First-principles data

With CCSD(T)//ωB97X-D3(BJ), we obtain for the gas-phase formation of SiHI2SiCl3 and H2 from SiH2I2 and SiHCl3 by silylation (remark: not checked against measurements) a molar reaction enthalpy ΔrH at T = 298 K of 5.5 kJ mol⁻¹.
With one-shot HSE06 on r2SCAN+rVV10 orbitals and geometries, we obtain for a freestanding (11-20)-oriented film of wurtzite ZnO (P63mc, 10 cation layers thick) (each face losing 1 O per 29 Å² and gaining 2 Cl for every O lost) (remark: not checked against measurements; the k-mesh can miss a band edge) an energy from the valence band maximum to the vacuum level (average of both surfaces) of 7.55 eV, an E_vac − E_CBM averaged over both faces of 4.71 eV and a computed band gap Eg (counting any surface states) of 2.84 eV.
With DFT-HSE06, we obtain for a beryllium-for-silicon substitution paired with interstitial hydrogen (Be_Si–H_i) in 4H-SiC (4H polytype, charge 0, spin 1/2, on the quasi-cubic site of Si, about C1 symmetry, nucleus: Si with 4 C at 1.87 to 1.92 Å, 1.87 Å from the atom with the most spin) (remark: the isotropic part lacks core polarization) an isotropic HFCC of ²⁹Si of 24.3 MHz and a silicon-29 dipolar hyperfine coupling constant (A∥ − A_iso)/2 of -1.63 MHz.
Calculations on an H atom (of a hydroxyl; nearest O at 1.016 and 1.56 Å; its O has Zn at 2.08 Å (which has 5 O), In at 2.10 Å (5 O), Zn at 2.22 Å (4 O)) at interstitial H (charge -1; as a hydroxyl; nearest metals Zn at 2.2 Å, In at 2.4 Å, Zn at 2.4 Å, Zn at 2.7 Å and Zn at 3.0 Å) in amorphous In-Ga-Zn oxide (In:Ga:Zn = 1:1:2) with LAK on r2SCAN geometries (remark: such values missed their lab check, which had only other elements; a learned potential made the glass; it may ionize in a larger cell; metals trap two of the electrons, and in HSE06 such forms are almost never as stable as charge +1) yield a ²H quadrupole coupling C_Q (eQV_zz/h) of 0.156 MHz and an EFG asymmetry parameter η of 0.20.